First-principles data

Q: What does DFT (PBE) give for Ti5SnP6 (space group C2/m)?
A: The ρ_calc is 4.527 g/cm^3, the avg. NN distance rNN is 2.508 Å, the unit-cell parameter a is 18.71 Å, the b-axis lattice constant is 3.550 Å, the unit-cell parameter c is 6.384 Å and the β (conventional cell) is 109.8 deg.

Task: estimate the rev-vdW-DF2 result for TeMoO6 (space group P21/m).
Answer: ρ_calc 5.326 g/cm^3, avg. NN distance rNN 1.837 Å, unit-cell parameter a 3.822 Å, b-axis lattice constant 3.810 Å, unit-cell parameter c 13.69 Å and β (conventional cell) 90.92 deg

Task: estimate the rev-vdW-DF2 result for WPbS2Se2 (space group P3m1).
Answer: ρ_calc 7.552 g/cm^3, avg. NN distance rNN 2.613 Å, unit-cell parameter a 3.557 Å, unit-cell parameter c 12.30 Å and average Pb-site bond length (6 nearest neighbors) 2.744 Å

Task: estimate the DFT (PBE) result for Ga2Al3N2As3 (space group R3m).
Answer: ρ_calc 4.307 g/cm^3, avg. NN distance rNN 2.178 Å, unit-cell parameter a 3.705 Å, unit-cell parameter c 46.03 Å and average N-site bond length (4 nearest neighbors) 2.131 Å

Q: What does DFT (PBE) give for MoRe (space group R-3m) (under 16 GPa pressure)?
A: The ρ_calc is 15.95 g/cm^3, the avg. NN distance rNN is 2.747 Å and the closest interatomic contact involving molybdenum is 2.747 Å.

Experiment gives MoP (hexagonal, P-6m2) a density of 7.34 g/cm³ (298 K).
Q: What does DFT (PBEsol) give for molybdenum phosphide (space group I4_1md)?
A: The ρ_calc is 7.429 g/cm^3, the avg. NN distance rNN is 2.437 Å, the unit-cell parameter a is 3.194 Å, the unit-cell parameter c is 11.12 Å and the average Mo-site bond length (6 nearest neighbors) is 2.443 Å.

Task: estimate the DFT (PBE) result for ScFe5 (space group P6/mmm).
Answer: ρ_calc 6.756 g/cm^3, avg. NN distance rNN 2.477 Å, unit-cell parameter a 4.829 Å, unit-cell parameter c 3.946 Å and average first-shell bond length around the Fe site 2.415 Å

Q: What does DFT (PBEsol) give for Pb3C5 (space group P3m1)?
A: The ρ_calc is 9.493 g/cm^3, the avg. NN distance rNN is 1.964 Å, the unit-cell parameter a is 2.865 Å, the unit-cell parameter c is 16.78 Å and the average first-shell bond length around the C site is 1.804 Å.

Q: What does r2SCAN+D3(BJ) give for Ga2TeSe (space group P63mc)?
A: The ρ_calc is 5.235 g/cm^3, the avg. NN distance rNN is 2.495 Å, the unit-cell parameter a is 3.918 Å, the unit-cell parameter c is 16.51 Å and the average Ga-site bond length (4 nearest neighbors) is 2.530 Å.

Q: What does DFT (PBE) give for WPb2 (space group P6_422)?
A: The ρ_calc is 14.66 g/cm^3, the avg. NN distance rNN is 2.989 Å, the unit-cell parameter a is 5.552 Å, the unit-cell parameter c is 7.617 Å and the average Pb-site bond length (10 nearest neighbors) is 3.127 Å.

Task: estimate the DFT (PBE) result for ScBi2AlO6 (space group R3).
Answer: ρ_calc 7.628 g/cm^3, avg. NN distance rNN 2.036 Å, unit-cell parameter a 5.604 Å, unit-cell parameter c 14.07 Å and average Al-site bond length (6 nearest neighbors) 1.955 Å

Q: What does DFT (PBE) give for Pb2HfSnO6 (space group Pmm2)?
A: The ρ_calc is 9.321 g/cm^3, the avg. NN distance rNN is 2.153 Å, the unit-cell parameter a is 4.148 Å, the b-axis lattice constant is 8.244 Å, the unit-cell parameter c is 4.208 Å and the average Hf-site bond length (5 nearest neighbors) is 2.068 Å.

Task: estimate the DFT (PBEsol) result for Fe2MnPt3Ni2 (space group Pmmm).
Answer: ρ_calc 14.03 g/cm^3, avg. NN distance rNN 2.612 Å, unit-cell parameter a 3.734 Å, b-axis lattice constant 3.765 Å, unit-cell parameter c 7.321 Å and average Mn-site bond length (12 nearest neighbors) 2.627 Å

Q: What does DFT (PBE) give for CaMn5Ir2 (space group Amm2)?
A: The ρ_calc is 9.120 g/cm^3, the avg. NN distance rNN is 2.657 Å, the unit-cell parameter a is 4.454 Å, the b-axis lattice constant is 6.027 Å, the unit-cell parameter c is 9.485 Å and the average Ca-site bond length (12 nearest neighbors) is 2.883 Å.

Q: What does DFT (PBEsol) give for NbW (space group R-3m)?
A: The ρ_calc is 13.53 g/cm^3, the avg. NN distance rNN is 2.785 Å, the unit-cell parameter a is 2.785 Å, the unit-cell parameter c is 15.16 Å and the closest interatomic contact involving tungsten is 2.785 Å.

Q: What does r2SCAN meta-GGA give for Ba3SnTa2O9 (space group P6_3/mmc)?
A: The ρ_calc is 6.983 g/cm^3, the avg. NN distance rNN is 2.168 Å, the unit-cell parameter a is 5.996 Å, the unit-cell parameter c is 15.84 Å and the average Sn-site bond length (6 nearest neighbors) is 2.406 Å.